First-principles data

Compound; Space group; Case; Method; Remark; Result
BiTaSe4; P-6m2; +1.5% biaxial strain in the (0001) plane; PBE+D3(BJ); -; strain normal to the (0001) plane -1.172 %
Mg₂PdAg; P4/mmm; (110) biaxial strain, ε = +3.6%; DFT-r2SCAN; without LO-TO splitting; highest zone-center phonon 262 cm⁻¹
Sr₂ScCoO₅; Ima2; -; PBE+U; -; volume 15 Å³ per atom
ordered Ba₀.₅Ca₀.₅TiO₃; Pm; -; rigid-ion Morse (force field); doubtful; volume 12 Å³ per atom
InGaAlP₃; Cm; under 1 GPa; DFT-r2SCAN; doubtful; electron effective mass 0.36 electron masses
ordered Sc₀.₇₅Al₀.₂₅N; P2₁/m; -; DFT-r2SCAN; -; volume 11 Å³ per atom
Mo₃S₄Se₂; -; 2D form; DFT-PBE; -; calculated band gap 1.7 eV
Cs2Sn2Cl3Br3; Pmm2; +2.4% biaxial strain in the (001) plane, other dimensions held; DFT-r2SCAN; -; electron effective mass 0.26 electron masses
ZnB₂CSi; Pmn2₁; -; PET-OMat-S (machine-learned potential); doubtful: it relaxed to a cell whose proportions differ from the given one's by over 8%; volume 13 Å³ per atom
HfW₃S₄O₄; Cmmm; -; DFT (LDA); -; density of states within about 0.4 eV of the Fermi level 0.411 states/eV per atom
Ti2RuFeO6; R3; -2.25% uniaxial strain along [11-20], other dimensions held; DFT-PBEsol; -; "energy relative to the unstrained cell 4.713 meV/atom; uniaxial stress, positive in tension -7.221 GPa"
In2GaAlO6; P-6m2; -0.8% uniaxial strain along [0001]; SCAN; doubtful; hole mass (harmonic mean over directions) 1.950 m_e